{"compound": "Li3SrGaTe4", "space_group": "P-43m", "system": "neutral Te vacancy defect (Vac_Te), 36-atom host supercell", "method": "GGA-PBE", "mean outward shift of the defect site's first shell of neighbours [Å]": 0.451, "largest shift of a host atom [Å]": 1.209}
{"compound": "CuPt-ordered InGaSb2", "system": "neutral Ga vacancy defect (Vac_Ga), 28-atom host supercell", "method": "GGA-PBE", "mean outward shift of the defect site's first shell of neighbours [Å]": -0.289, "largest shift of a host atom [Å]": 0.707}
{"compound": "Tl3SbS3", "space_group": "R3m", "system": "neutral Sb vacancy defect (Vac_Sb), 28-atom host supercell", "method": "r²SCAN", "mean outward shift of the defect site's first shell of neighbours [Å]": 1.076, "largest shift of a host atom [Å]": 1.224}
{"compound": "Ta5NbN6", "space_group": "Pm", "system": "neutral Nb-on-Ta antisite defect (Nb_Ta) (site 5 of 5), 24-atom host supercell", "method": "r²SCAN", "mean outward shift of the defect site's first shell of neighbours [Å]": 0.014, "largest shift of a host atom [Å]": 0.018}
{"compound": "Ta2NbN3", "space_group": "P-6", "system": "neutral Nb vacancy defect (Vac_Nb), 36-atom host supercell", "method": "GGA-PBEsol", "mean outward shift of the defect site's first shell of neighbours [Å]": 0.056, "largest shift of a host atom [Å]": 0.091}
{"compound": "In5AlPAs5", "space_group": "P1", "system": "neutral P-on-As antisite (site 2 of 5), 24-atom cell", "method": "GGA-PBEsol", "mean outward shift of the defect site's first shell of neighbours [Å]": -0.056, "largest shift of a host atom [Å]": 0.071}
{"compound": "ScGaAl2O6", "space_group": "R3", "system": "neutral Sc vacancy, 40-atom cell", "method": "GGA-PBE", "mean outward shift of the defect site's first shell of neighbours [Å]": 0.119, "largest shift of a host atom [Å]": 0.250}
{"compound": "Al3GaO6", "space_group": "R-3", "system": "neutral O vacancy defect (Vac_O), 40-atom host supercell", "method": "GGA-PBE", "mean outward shift of the defect site's first shell of neighbours [Å]": -0.088, "largest shift of a host atom [Å]": 0.907}
{"compound": "Cd2VAsO7", "space_group": "Cm", "system": "neutral O vacancy defect (Va_O) (site 3 of 5), 33-atom host supercell", "method": "LDA", "mean outward shift of the defect site's first shell of neighbours [Å]": -0.139, "largest shift of a host atom [Å]": 0.592}
{"compound": "W4SeTe7", "space_group": "Pm", "system": "neutral Te vacancy defect (Vac_Te) (site 6 of 7), 24-atom host supercell", "method": "rev-vdW-DF2", "mean outward shift of the defect site's first shell of neighbours [Å]": -0.142, "largest shift of a host atom [Å]": 0.204}
{"compound": "YSc4N5", "space_group": "C2/m", "system": "neutral Sc vacancy defect (Vac_Sc) (site 2 of 2), 30-atom host supercell", "method": "GGA-PBE", "mean outward shift of the defect site's first shell of neighbours [Å]": 0.180, "largest shift of a host atom [Å]": 0.232}
{"compound": "GaAlPSb", "space_group": "R3m", "system": "neutral Sb vacancy defect (Vac_Sb), 28-atom host supercell", "method": "GGA-PBE", "mean outward shift of the defect site's first shell of neighbours [Å]": -0.256, "largest shift of a host atom [Å]": 0.595}
{"compound": "Sb4Se3Te3", "space_group": "P-1", "system": "neutral Sb vacancy defect (Vac_Sb) (next to 2 Se and 4 Te), 30-atom host supercell", "method": "r2SCAN+D3(BJ)", "mean outward shift of the defect site's first shell of neighbours [Å]": -0.013, "largest shift of a host atom [Å]": 0.252}
{"compound": "Zn5S3Se2", "space_group": "Cm", "system": "neutral Se-on-S antisite defect (Se_S) (site 2 of 3), 30-atom host supercell", "method": "GGA-PBEsol", "mean outward shift of the defect site's first shell of neighbours [Å]": 0.087, "largest shift of a host atom [Å]": 0.088}
{"compound": "Ga6PAs3Sb2", "space_group": "P1", "system": "neutral Ga-on-As antisite (site 3 of 3), 24-atom cell", "method": "GGA-PBE", "mean outward shift of the defect site's first shell of neighbours [Å]": -0.026, "largest shift of a host atom [Å]": 0.116}
{"compound": "C16 Zr2Fe", "system": "neutral Fe vacancy defect (Vac_Fe), 24-atom host supercell", "method": "r²SCAN", "mean outward shift of the defect site's first shell of neighbours [Å]": 0.033, "largest shift of a host atom [Å]": 0.050}